DFT results

1. Sc3VN4 in P2/c: DFT (r2SCAN) mean distance from the V site to its 6 nearest neighbours 2.163 Å
2. VSeS in No. 6: r2SCAN+D3(BJ) mean distance from the V site to its 6 nearest neighbours 2.420 Å
3. gallium vanadate (GaVO4) in No. 13: DFT (r2SCAN) mean distance from the V site to its 6 nearest neighbours 1.886 Å
4. V3WTi2C6 in No. 12: DFT (r2SCAN) mean distance from the V site to its 6 nearest neighbours 2.100 Å